We ran HSE on Sb on Al's site in alpha-Al2O3 [R-3c] (charge +1, spin 1/2, about C3 symmetry, nucleus: O with 4 Al at 1.84 to 2.00 Å, 4.2 Å from the atom with the most spin, mean of 3 alike) (remark: this charge is never the stable one) and found that its isotropic hyperfine parameter a for ¹⁷O is -6.07 MHz, its anisotropic ¹⁷O hyperfine coupling constant b (A∥ = a + 2b) is -1.23 MHz, its net unpaired spin inside the atomic Voronoi polyhedron is 0.007 electrons, its spin-up minus spin-down s occupation in the atom's PAW sphere is 0.001 electrons and its PAW-sphere p spin population of the atom is 0.005 electrons.

We ran r2SCAN on HSE06 geometries on a Cu interstitial defect in alpha-quartz silicon(IV) oxide (charge +2, spin 1/2, about C1 symmetry, nucleus: O with 2 Si at 1.68 to 1.69 Å and 1 Cu at 1.89 Å, 1.89 Å from the atom with the most spin, mean of 2 alike) (remark: in a test radical the isotropic part was over 25% off the all-electron value) and found that its isotropic hyperfine parameter a for ¹⁷O is -30.5 MHz and its anisotropic ¹⁷O hyperfine coupling constant b (A∥ = a + 2b) is -13.1 MHz.

When a C substitutional on O in zinc monoxide (charge +1, spin 3/2, about C3v symmetry, nucleus: O with 4 Zn at 1.93 to 2.00 Å, 3.22 Å from the atom with the most spin, mean of 9 alike) is calculated with HSE (remark: this charge is never the stable one), the isotropic hyperfine parameter a for ¹⁷O is -3.51 MHz, the anisotropic ¹⁷O hyperfine coupling constant b (A∥ = a + 2b) is -2.63 MHz, the oxygen-17 quadrupole coupling constant (QCC) is -0.65 MHz, the ηQ is 0.50, the net unpaired spin inside the atomic Voronoi polyhedron is 0.041 electrons and the spin-up minus spin-down s occupation in the atom's PAW sphere is 0.002 electrons.

We ran r2SCAN on HSE06 geometries on the complex formed by interstitial O and interstitial O in monoclinic zirconium(IV) oxide [No. 14] (charge +1, spin 1/2, about C1 symmetry, nucleus: O with 1 O at 1.36 Å and 3 Zr at 2.20 to 2.39 Å, 1.36 Å from the atom with the most spin) (remark: in a test radical the isotropic part was over 25% off the all-electron value) and found that its isotropic hyperfine parameter a for ¹⁷O is -24.9 MHz and its anisotropic ¹⁷O hyperfine coupling constant b (A∥ = a + 2b) is -31.1 MHz.